{"compound": "Mg2ScAg", "space_group": "P4mm", "system": "in the unit cell of Mg2ScCu", "method": "r²SCAN", "phonon-limited resistivity at 300 K [μΩ cm]": 9.3}
{"compound": "CrTiCoSi", "space_group": "F-43m", "method": "SevenNet-0 (machine-learned potential)", "volume [Å³/atom]": 12.3}
{"compound": "Sr6Sb2AsBr3", "space_group": "C2/m", "method": "r²SCAN", "mean distance from Sb to its 6 nearest neighbours [Å]": 3.232, "mean distance from As to its 6 nearest neighbours [Å]": 3.085}
{"compound": "Sn2InN", "space_group": "R3m", "method": "WC", "density of states within about 0.2 eV of the Fermi level [states/eV per atom]": 0.386, "mean Fermi velocity [10⁵ m/s]": 8.006}